At the r2SCAN+U level, trigonal Al₄Mo₂O₉(011̄2) surface [No. 165] shows a surface formation energy of 1.68 J m-2.
According to r2SCAN, trigonal BiSbSiO₆(0001) surface [No. 149] has a surface formation energy of 0.82 J m-2.
According to rev-vdW-DF2, GaSe [P-6m2] has a density ρ of 4.94 g cm⁻³ and a formation energy ΔE_cp relative to the most competing phases of -68 meV per atom. Experimentally, GaSe (phase not stated) has a density of 5.03 g/cm³ (298 K).
At the r2SCAN level, orthorhombic VTcC [No. 29] shows a calculated E_gap of 0.00 eV.